{"compound": "Si(100)-(2×1):Cl with one Cl per dimer atom", "system": "reaction Cl* + SiH3Me → H* + SiH2MeCl (SiH3Me = methylsilane), supercell area of 1.18 nm²", "method": "rev-vdW-DF2//r²SCAN+rVV10", "remark": "not checked against measurements", "ΔE_rxn (separated reactants → adsorbed products) [eV]": -0.07, "reaction energy from the separated reactants to the separated products [eV]": -0.10}
{"compound": "the gas-phase dissociative electron attachment e⁻ + AlCl3(PMe3) → AlCl2(PMe3)⁻ + Cl", "method": "PBE0-D3(BJ)//ωB97X-D3(BJ)", "remark": "not checked against measurements", "thermodynamic threshold (T = 0 K) [eV]": 3.98}
{"compound": "SiO2 glass with six Si atoms per OH group (represented by Si36O75H6)", "system": "reaction Si-OH + HF → Si-F + H2O of one molecule with one Si-OH bond, scission of one typical 1.61 Å bond, first shell of attacked Si: 4 O, of departing O: 1 H + 1 Si, O-centered angle involving this bond 124°", "method": "PBE0-D3(BJ) on r²SCAN+rVV10 geometries", "remark": "barely checked against measurements; the glass is a bond-switching model; probably about 0.2 eV too low, to judge by coupled cluster on molecules; the highest of 2 saddles", "reaction barrier measured from the free molecule and the empty glass [eV]": 0.72, "barrier height from the molecule's lowest-energy configuration adjacent to the bond [eV]": 1.28}
{"compound": "amorphous Al2O3 with 7.2×10¹⁴ OH/cm²", "system": "reaction O-[C4H11Si]* + MoCl5 → O-MoCl4* + [C4H11Si]Cl at a full inhibitor layer of butylsilane (bound by SiH3(nBu) + H* → SiC4H11* + H2; 2.7 per nm²), 1.11 nm² surface unit cell, gas-phase pressure of 10 Pa", "method": "transition-state theory on rev-vdW-DF2//r²SCAN+rVV10", "remark": "not checked against measurements; an unconfirmed saddle; one patch of a glass that a learned potential made; the slab has a lower form; with estimated vibrations", "Arrhenius activation energy of the reaction from the adsorbed state at 400 °C [eV]": 0.65, "log10 of the first-order rate constant for reaction of the adsorbed species, in s⁻¹, at 400 °C": 8.3, "common logarithm of the rate coefficient for the reverse process (per second) at 400 °C": 8.4, "lg of the reactive collision probability at the surface at 400 °C": -4.4}
{"compound": "AlN(0001), with NH2 on three in four of the top Al atoms and NH3 on the rest", "system": "reaction N-H* + Hf(OtBu)4 → N-Hf(OtBu)3* + tBuOH (Hf(OtBu)4 = tetrakis(tert-butoxo)hafnium), 1.00 nm² cell, gas at 10 Pa", "method": "transition-state theory on rev-vdW-DF2//r²SCAN+rVV10", "remark": "this method missed its lab check on sticking probabilities; crowded by its periodic images; the polar slab has an unscreened field", "Arrhenius activation energy of the reaction from the adsorbed state at 250 °C [eV]": 1.28, "log10 of the first-order rate constant for reaction of the adsorbed species, in s⁻¹, at 250 °C": -4.2, "common logarithm of the rate coefficient for the reverse process (per second) at 250 °C": 13.0, "lg of the reactive collision probability at the surface at 250 °C": -14.9}
{"compound": "neutral Pd atom interacting with a neutral Sn atom in vacuum", "system": "collision: head-on, energy: CM frame, electronic state: lowest found", "method": "scalar-relativistic CCSD(T)", "remark": "not checked against measurements", "minimum internuclear distance at a collision energy of 1000 eV [Å]": 0.712}
{"compound": "HCO* → CH* + O* on the Si-terminated tetragonal WSi2(112) surface", "method": "harmonic transition-state theory on rev-vdW-DF2", "remark": "this method missed its lab check on barriers", "log10 k_f(200 °C) in s⁻¹": 4.9, "log10 k_f(300 °C) in s⁻¹": 6.4, "log10 k_f(400 °C) in s⁻¹": 7.4}
{"compound": "methylated a-SiO2 slab modeling SiOCH, bearing 2.8 Si-CH3 groups and 1.4 OH groups per nm²", "system": "(tert-butylimido)tris(dimethylamido)tantalum adsorbed on a full inhibitor layer of (dimethylamino)trimethylsilane (bound by SiMe3(NMe2) + H* → SiC3H9* + C2H7N; 0.7 per nm²), supercell area of 1.45 nm²", "method": "transition-state theory on rev-vdW-DF2//r²SCAN+rVV10", "remark": "not checked against measurements; one patch of a glass that a learned potential made; the slab may have a lower form; with estimated vibrations", "Arrhenius desorption activation energy of the intact molecule at 250 °C [eV]": 0.74, "150 °C rate constant for desorption as the intact molecule, as log10(k/s⁻¹)": 10.9, "250 °C rate constant for desorption as the intact molecule, as log10(k/s⁻¹)": 12.6}
{"compound": "interstitial molecular O2 in amorphous indium gallium oxide (In:Ga = 1:5)", "system": "void-adjacent site, q = 0 geometry: triplet O2, no metal bond on one O, d(O–Ga) = 2.34 Å for the other, E_F = E_CBM, referenced to gas-phase O2", "method": "DD-PBE0", "remark": "a learned potential made the glass; not checked against measurements, and a related check on crystals missed; without dispersion; one site in one model", "E_form, charge state 0 [eV]": 1.20, "E_form, charge state -1 [eV]": -0.76, "E_form, charge state -2 [eV]": -1.94}
{"compound": "gas-phase reaction Ge(NMe2)(OiPr)3 → Ge(OiPr)3 + NMe2", "method": "PBE0-D3(BJ)", "remark": "not checked against measurements", "bond dissociation enthalpy (BDE) at 298 K [kJ mol⁻¹]": 303.1, "reaction entropy ΔS_r (298 K, 1 bar) [J/(mol K)]": 207}
{"compound": "NH2 precursor or reactant on an unpassivated cubic TaN (100) surface, distorted", "system": "molecularly adsorbed at 0.65 per nm²", "method": "vdW-DF2", "remark": "the thin slab distorts; the surface is metastable, as it has a lower form", "shortest bond length between an N atom of the adsorbate and an Ta atom of the surface [Å]": 2.29}
{"compound": "a-In-Zn-O (cation ratio In:Zn = 1:3)", "system": "O atom (bonded to 1 In and 3 Zn; 3.58 Å from the defect) at interstitial H (charge +1; as a hydroxyl; nearest metals Zn at 2.5 Å, Zn at 2.5 Å, Zn at 2.6 Å, Zn at 2.6 Å and Zn at 2.6 Å)", "method": "HSE06 on r²SCAN geometries", "remark": "such values missed their lab check; a learned potential made the glass; includes a lasting rearrangement of the glass", "¹⁷O quadrupolar coupling constant C_Q [MHz]": 2.64}
{"compound": "GaSb", "space_group": "F-43m", "system": "(110) antiphase boundary, 3% compressive strain normal to the plane, including the work done against the constant normal stress", "method": "HSE06 on r²SCAN geometries", "remark": "not checked against measurements", "planar fault energy [mJ/m²]": 221}
{"compound": "Zn(C2H5)2 on Mo(110)", "method": "RPBE//rev-vdW-DF2", "remark": "the same calculation in rev-vdW-DF2 missed its lab check on binding energies; some starts fell apart, so it may be short-lived", "harmonic-oscillator adsorption free energy at 10 Pa, 200 °C [eV]": 0.79, "harmonic-oscillator adsorption free energy at 10 Pa, 300 °C [eV]": 1.04, "harmonic-oscillator adsorption free energy at 10 Pa, 400 °C [eV]": 1.29}
{"compound": "Cl-terminated Si(001)-(2×1) with one subsurface Ge atom directly below the reaction site", "system": "reaction H(g) + Cl* → HCl(g) (abstraction by a radical) at a surface Si atom, surface supercell of 2.36 nm²", "method": "r²SCAN+rVV10", "remark": "not checked against measurements", "reactant adsorption energy (negative if bound) [eV]": -0.05, "reaction energy from separated reactants to separated products [eV]": -0.35, "reaction energy from separated reactants to adsorbed products, before desorption [eV]": -0.55, "energy needed to release the adsorbed product into the gas phase [eV]": 0.19}
{"compound": "monoclinic HfO2", "space_group": "P21/c", "system": "Nb on Hf's site next to a vacancy of O, on the O site with 4 Hf neighbours at a mean 2.20 Å, net spin 2 μB at charge -1 and 1 μB at charge -2", "method": "HSE", "remark": "such barriers missed their lab check, and real ones can be far lower", "electron capture barrier E_b (classical, CCD, initial charge state q = -1) [eV]": 0.07, "activation barrier for capture of an electron at charge -1, Marcus model [eV]": 0.07}